Calculated properties

Calculations on an isolated neutral Na–K atom pair (lowest state found, referenced to the free atoms) with scalar-relativistic CCSD(T) (remark: not checked against measurements) yield a pair interaction energy at an interatomic distance of 0.9 Å of 85.25 eV, a pair interaction energy at an interatomic distance of 1 Å of 60.86 eV, a pair interaction energy at an interatomic distance of 1.1 Å of 43.51 eV, a pair interaction energy at an interatomic distance of 1.2 Å of 30.55 eV, a pair interaction energy at an interatomic distance of 1.3 Å of 21.11 eV and a pair interaction energy at an interatomic distance of 1.4 Å of 14.49 eV. With PBEsol on r2SCAN+rVV10 geometries, we obtain for a free-standing θ-Al₂O₃(001) slab (C2/m) with 6 cation layers (Miller indices referred to a 11.8 × 2.9 × 5.6 Å cell, 2×1 surface cell, 2 H₂O adsorbed per 34 Å² cell on each surface) (remark: not checked against measurements; sensitive to the arrangement of H) a size of the vacuum-level shift from one face to the other of 0.00 eV. Calculations on a Si atom (bonded to 3 O at 1.61 to 1.64 Å and 1 N at 1.74 Å; 4.3 Å into the amorphous SiO2 from the interface) in a stack of nitrided SiO₂ on (110) silicon with r2SCAN ΔSCF on HSE06 geometries (remark: atoms' shifts narrowly missed their lab check; one small model of the interface; the frozen core made Si's shifts 12% too large in test molecules; includes this model's interface dipole) yield a Si 2p CLS vs. mean BE inside the Si of 3.71 eV. Calculations on a Zn atom (neighbours O at 1.92, 1.93, 1.97 and 2.13 Å; nearest metal Zn at 3.09 Å; 2.26 Å from the defect) at interstitial H (charge 0; as H on metal; nearest metals Zn at 1.8 Å, Zn at 2.3 Å, Zn at 2.3 Å, Ga at 2.3 Å and Ga at 2.5 Å) in amorphous 4:1:1 indium-gallium-zinc oxide with r²SCAN (remark: a learned potential made the glass; the structure isn't a minimum in HSE06; this form is never the stable one in HSE06) yield an atomic s spin population ρs in the PAW sphere of -0.003 electrons, a spin-up minus spin-down p occupancy of the atom's PAW sphere of -0.004 electrons and an atomic d spin population ρd within the PAW radius of 0.005 electrons.